Simulation summary

Formula	System	Theory	Remark	Result
amorphous oxide of In and Ga in the atomic ratio 1:5	O atom (bonded to 1 In and 2 Ga; 2.49 Å from the defect) at an O vacancy holding two H (charge 0; as two H on metals; the missing O was bonded to 1 In and 3 Ga; nearest metals Ga at 2.1 Å, Ga at 2.1 Å, In at 2.3 Å, Ga at 2.8 Å and In at 3.5 Å)	r²SCAN	not checked against measurements; a learned potential made the glass; with the core hole its sign may differ	initial-state chemical shift of the O 1s binding energy from its mean in the defect-free film -0.17 eV; O 1s BE shift (initial state only, same atom, defective minus pristine) -0.14 eV
β-ZrF₄ (100) surface	reaction Zr(Me2amd)* + F* + H(Me2amd)(g) → Zr(Me2amd)2* + HF(g) (Me2amd = N,N'-dimethylacetamidinate) at a top Zr atom (originally bonded to 6 F), 1.54 nm² cell	r2SCAN+rVV10	not checked against measurements; a state may be metastable	reaction energy of the ligand's uptake 0.27 eV
amorphous InGaZnO4 of low density (4.75 g/cm³)	O atom (bonded to 2 In and 2 Ga; 3.91 Å from the defect) at interstitial H (charge -1; as H on metal; nearest metals Ga at 1.6 Å, In at 2.9 Å, Zn at 2.9 Å, In at 3.1 Å and Zn at 3.1 Å)	r²SCAN	such values missed their lab check; a learned potential made the glass; the structure isn't a minimum in HSE06; usually not the lowest form at this charge; includes a lasting rearrangement of the glass	¹⁷O NMR quadrupolar coupling parameter C_Q -3.51 MHz; η (EFG) 0.62
wurtzite ZnO doped with 50% Be on the cation sites	stress-free, one quasi-random Zn24Be24O48 cell, single domain	r2SCAN+rVV10	this method missed its lab check; functionals disagree widely	piezoelectric tensor component d33 4.7 pm/V; piezoelectric strain coefficient d33,f of a laterally clamped film, along c 2.50 pm/V
bare Cu(111) versus amorphous SiO2 with 4.1 OH per nm²	initial uptake of HfCl4 after the inhibitor CF3COOH (100 Pa; a layer with a one-molecule gap in each cell wherever it stays), precursor at 10 Pa	transition-state theory on rev-vdW-DF2//r2SCAN+rVV10 (no better than guessing on published processes)	this method missed its lab check on sticking probabilities; first steps on ideal surfaces, not a film's selectivity; one patch of a glass that a learned potential made; the slab has a lower form; this approach missed its lab check on selectivity; uptake on Cu(111) is rough	orders of magnitude by which uptake on Cu(111) is faster than on SiO₂ at 150 °C -5.6
gas-phase reaction Te(SiH3)Cl → TeCl + SiH3	-	a collision-limit estimate on ωB97M-V//PBE0-D3(BJ)	not checked against measurements; spin-orbit coupling is treated only roughly	upper-bound log10 k(p→∞) at 200 °C, with k in s⁻¹ -9.9; upper-bound log10 k(p→∞) at 300 °C, with k in s⁻¹ -5.2; upper-bound log10 k(p→∞) at 400 °C, with k in s⁻¹ -1.9
HF/H₃PO₄-induced Si–O scission in Si(OSiH₃)F₂-OSiH₃ (a cluster mimicking SiO₂) in aqueous medium	3 further explicit waters, etchant at 1 mol/L, its parts already together, associative path	PBE0-D3(BJ)/SMD//B3LYP-D4	this method missed its lab check; the change with temperature is unreliable	lg(k/s⁻¹) per bond from Eyring theory at 80 °C and c(preassociated etchant) = 1 mol/L 2.6; lg(k/s⁻¹) per bond from Eyring theory at 160 °C and c(preassociated etchant) = 1 mol/L 2.5
bixbyite indium oxide	Li_In defect, C2-symmetric In site, charge -2, no free-carrier scattering, 1e20 defects/cm³	PBEsol (partly with r2SCAN force constants) + T-matrix and Boltzmann transport	the same calculation in r2SCAN missed its lab check on dopants that give free carriers; the change in the bonds probably reaches beyond the atoms calculated; rough, as an atom is too loosely held to be harmonic	average defect scattering rate of 0.5 THz phonons from mass contrast alone 0.015 ns⁻¹; average defect scattering rate of 1 THz phonons from mass contrast alone 0.21 ns⁻¹; average defect scattering rate of 1.5 THz phonons from mass contrast alone 0.98 ns⁻¹; average defect scattering rate of 2 THz phonons from mass contrast alone 2.8 ns⁻¹; average defect scattering rate of 3 THz phonons from mass contrast alone 11 ns⁻¹; average defect scattering rate of 4 THz phonons from mass contrast alone 35 ns⁻¹